Computed values

crystal	symmetry	system	method	remark	result
Ba3Au4	-	(010) film, about 12 Å thick, with Ni for the outermost Au	r²SCAN	-	density of states within about 0.2 eV of the Fermi energy 0.580 states/eV per atom; spin polarization near EF -2.27 %; largest atomic spin magnetic moment 0.511 μB
BaMnPF	P4/nmm	(100) surface, 5.9 Å film	r²SCAN	-	density of states within about 0.2 eV of the Fermi energy 0.303 states/eV per atom; spin polarization near EF 20.95 %; largest atomic spin magnetic moment 3.146 μB
Fe2Pd6Cu	Fmmm	(010) surface, 10.9 Å film	HSE	-	density of states within about 0.2 eV of the Fermi energy 0.309 states/eV per atom; spin polarization near EF -32.28 %; largest atomic spin magnetic moment 3.761 μB
AgAl(100) slab	P4/mmm, #123	10.0 Å thick layer	vdW-DF	doubtful	density of states within about 0.2 eV of the Fermi energy 0.339 states/eV per atom